DFT-r2SCAN run on Ca3TaNb3N8 (space group R-3m) finished: average volume per atom = 12.7 A^3/atom
DFT-r2SCAN run on spinel CdAl2S4 (space group Fd-3m) finished: EFG tensor eigenvalue V_zz for Cd = 0.00 ×10²¹ V/m², EFG tensor eigenvalue V_zz for Al = -0.46 ×10²¹ V/m², quadrupole asymmetry parameter for aluminum = 0.00, magnitude of C_Q(Al) = 1.62 MHz, frequency of the uppermost Al NQR line = 0.487 MHz, EFG tensor eigenvalue V_zz for S = 1.01 ×10²¹ V/m²
DFT-r2SCAN run on Y2Mg2Cu (space group Ibam) finished: average volume per atom = 24.2 A^3/atom
DFT-r2SCAN run on SrPtAl4 (space group Cmcm) finished: NN Pt–Al separation = 2.44 Å, closest Al–Al contact distance = 2.68 Å, NN Sr–Al separation = 3.12 Å